We ran r²SCAN+rVV10 on the band of the rock of NH2 bonded to Si (mixed with the Si-N stretch of NH2 bonded to Si; motion of the slab's own bonds; the higher in wavenumber of 2 such; 6 modes per cell) at the reacting site after the step N-MoF5* + NH3 → N-MoF4(NH2)* + HF (earlier: MoF6 binds at N-H and loses F as HF; one surface proton had also moved) on (0001)-oriented β-Si3N4 with 6.0 NH2 and 6.0 NH surface species per nm² (cell area 1.5 nm²) (remark: such values missed their lab check in r2SCAN+rVV10; the product may have lower forms; less sure, as it couples to atoms that were held) and found that its intensity-weighted centroid of the harmonic frequencies is 879 cm-1 and its harmonic frequency with H replaced by D is 709 cm-1.
When gaseous RhCp(CO)(NMe3) is calculated with PBE0-D3(BJ), the min. d(Rh-C) (central atom–ligand) is 1.804 Å, the longest Rh-C bond length, centre to ligand is 2.318 Å, the r(Rh-N) between the central atom and the ligand is 2.171 Å, the partial charge on the central Rh from IAO population analysis is 0.46 e and the q(Rh) of the central atom from Bader analysis is 0.43 e.
When CH3CNCH2* dissociation to CH3CNCH* + H* on the IrAl(110) surface exposing both Al and Ir is calculated with rev-vdW-DF2, the C-H separation at the saddle point for the dissociating bond is 1.45 Å, the magnitude of the imaginary frequency at the transition state in the rigid-slab approximation is 673 cm-1, the net Bader charge on the adsorbate in the activated complex is -0.32 e and the ZPE(TS) − ZPE(reactant state) is -0.15 eV.
When a 5-layer stack of H-MoTe2 in AbA BcB CaC AbA BcB stacking (stacking listed bottom to top, anions in uppercase) is calculated with r²SCAN+rVV10 (remark: not checked against measurements), the difference in mean electrostatic potential at the atomic sites (layer 5 minus layer 4, counted from the bottom) is -57.8 mV and the net electron transfer from layer 4 to the overlying layer 5 is 1.65 ×10¹² cm⁻².
When a Ga atom (bonded to 4 O; 4.00 Å from the defect) at an O vacancy holding two H (charge +2; as one H on metal and a hydroxyl; the missing O was bonded to 3 In and 1 Ga; nearest metals In at 2.1 Å, Ga at 2.1 Å, In at 2.4 Å, In at 2.6 Å and In at 3.3 Å) in amorphous indium gallium oxide with an atomic In:Ga ratio of 2:1 is calculated with LAK on r²SCAN geometries (remark: such values missed their lab check; a learned potential made the glass), the ⁷¹Ga QCC (C_Q) is 8.8 MHz.
When the tetragonal polymorph of HfO2 (P42/nmc) with silicon replacing 6.25% of the host cations (in-plane lattice fixed to the polar phase's (111) plane at +1% biaxial strain, most stable orientation of this phase, one Hf30Si2O64 special quasirandom structure) is calculated with r²SCAN+rVV10 (remark: the tetragonal cell is distorted, and is tetragonal only on average), the Z*(Si), mean is 3.81 e, the Z*(Hf), mean is 5.20 e and the Z*(O), mean is -2.55 e.
When a gold adatom on cobalt (0001) is calculated with RPBE, the nearest Co neighbor distance at the minimum-energy binding site is 2.60 Å, the had at the global-minimum site (zero at the clean surface's outermost atom) is 2.15 Å, the Bader charge at the lowest-energy site is -0.33 e, the size of the adatom's Hirshfeld spin moment at its lowest-energy binding site is 0.11 Bohr magnetons and the hcp-hollow energy minus fcc-hollow energy is -0.028 eV.
When one F atom replacing one O atom in a-InGaZnO4 (threefold O site in the pristine host, with Ga at 1.83 Å and Zn at 1.93 and 1.96 Å) is calculated with HSE06 (relaxed in HSE06) (remark: a learned potential made the glass; not checked against measurements; one site in one model; the ion has left its site, so it's more like an interstitial near a neutral vacancy), the (+1/-1) transition level below the conduction band is -0.72 eV.
We ran r²SCAN on C on O's site next to interstitial Ga in beta-Ga2O3 (C2/m) (charge +1, at a 3-fold site of O and a 4-fold site of Ga, C1 but nearly Cs symmetry, local vibrational mode: the only one) (remark: its lab check passed, but had no case like this) and found that its harmonic vibrational frequency shift on substituting ¹³C for the defect's ¹²C is -32.0 cm-1.
When gaseous Si(nBu)Cl3 (name: butyltrichlorosilane) is calculated with B2GP-PLYP-D3(BJ)//ωB97X-D3(BJ), the adiabatic electron affinity EA_ad is 0.25 eV.
We ran PBEsol with a finer k-mesh on r²SCAN+rVV10 geometries on a hexagonal wurtzite AlN(0001) slab between the O-terminated (100) surfaces of two IrO2 electrodes shorted together (monodomain film of 8 cation layers, rutile IrO2 electrodes strained to the film lattice) (remark: the same calculation in r2SCAN+rVV10 missed its lab check; an electrode reconstructed; an interface reacted; includes any change in the interface's bonding) and found that its Φn(P away from electrode) − Φn(P toward electrode) is 0.23 eV.
When Sb2 on S-deficient monolayer MoS2 (freestanding, one S vacancy per 16 top S sites) (lowest-lying isomer found, unreacted with the support) is calculated with HSE06+D3(BJ)//r²SCAN+rVV10 (remark: the same calculation in r2SCAN+rVV10 missed its lab check; each separated part has a vacancy of its own), the average adatom–adatom binding energy per atom of the cluster, isolated-adatom reference (positive = attractive) is -1.02 eV and the energy required to detach a single atom from the cluster onto the bare surface as an isolated adatom is -2.05 eV.
When the reaction MoH2Cp2(g) + 7 CH3OH(g) → Mo(s) + 7 CO(g) + 10 CH4(g) is calculated with rev-vdW-DF2 (remark: this method missed its lab check, putting depositions too far uphill), the electronic reaction energy ΔEr is -0.75 eV, the free energy change of the reaction at 200 °C, 1 bar of each gas is -7.60 eV, the free energy change of the reaction at 300 °C, 1 bar of each gas is -8.86 eV and the free energy change of the reaction at 400 °C, 1 bar of each gas is -10.10 eV.
When Na_Si in beta-SiC is calculated with HSE (remark: a charge may not be stable), the (-1/-2) double acceptor level above the valence band is 1.93 eV and the (-1/-2) double acceptor level below the conduction band is 0.30 eV.
When the gas-phase reaction BH2(OH) → BH + H2O is calculated with transition-state theory on r²SCAN-D4//PBE0-D3(BJ) (remark: not checked against measurements; the saddle lies below the separated products; the program warned about an electronic state), the log10 of the first-order rate coefficient at the high-pressure limit, in s⁻¹, at 200 °C is -39.2, the log10 of the first-order rate coefficient at the high-pressure limit, in s⁻¹, at 300 °C is -29.4 and the log10 of the first-order rate coefficient at the high-pressure limit, in s⁻¹, at 400 °C is -22.5.
When hexagonal Mg2Cu3Si (No. 194) is calculated with HSE (remark: not checked against measurements), the (ρ₀λ)_a, constant mean free path is 21.2 ×10⁻¹⁶ Ω m², the c-axis ρ₀λ figure of merit in the constant-mean-free-path approximation is 9.49 ×10⁻¹⁶ Ω m² and the (ρ₀λ)_avg, average over transport directions, constant mean free path is 15.0 ×10⁻¹⁶ Ω m².